Simulation summary

YSc3Rh2 [Pmc21]
functional: r2SCAN
bulk modulus B: 85 GPa

CuMnSe2 [P-4m2, No. 115]
functional: r2SCAN
real part of the dielectric function at 633 nm: 2.6
imaginary part of the dielectric function at 633 nm: 0.73

InLa6Mg [P4/mmm, No. 123]
functional: r2SCAN
remark: elastically unstable
crystal density: 6.04 g cm⁻³

InO11P3Pb2 [P21/c, No. 14]
functional: r2SCAN shifted to the HSE06 gap
lowest photon energy with direct absorption coefficient α_dir ≥ 1 μm⁻¹: 5.84 eV
calculated offset of the absorption onset above the band gap: 0.10 eV
lowest photon energy with direct absorption coefficient α_dir ≥ 10 μm⁻¹: 6.19 eV
absorption coefficient at 589 nm from direct transitions: 0.00 per μm
ideal PCE at 0.5 μm absorber thickness (direct transitions only): 0.0 %

Ag2KRb3Sb2 [Pm, No. 6]
functional: r2SCAN+rVV10
hole mass along an axis tilted 10° from [101]: 2.5 m0
b-axis hole mass mh,b: 2.7 m0
hole mass along an axis tilted 12° from [10−1]: 5.2 m0

Co3S8 [R-3]
functional: r2SCAN
mean Bader charge on cobalt atoms: 0.75 e
mean Bader charge on sulfur atoms: -0.28 e

InNi2Zr2 [P42/mnm, No. 136]
functional: r2SCAN
real part of the dielectric function at 633 nm: 5.0
imaginary part of the dielectric function at 633 nm: 25

Na2AgTiF8 [Cmmm]
functional: HSE06
calculated Eg: 3.01 eV